DFT results

crystal	case	theory	remark	Hf 4f7/2 core-level shift with respect to the substrate line [eV]
clean (-111) face of HfO$_{2}$ in the monoclinic phase	surface Hf atom (bonded to 6 O, and to C of the adsorbate; 1.4 Å below the adsorbate-free surface's top heavy atom) beside intact adsorbed Ru(EtCp)2, adsorbed at a surface density of 0.76 × 10¹⁴ per cm²	HSE06 ΔSCF on r2SCAN+rVV10 geometries	its lab check passed, but had no case like this; less sure for a transition metal in a compound	0.11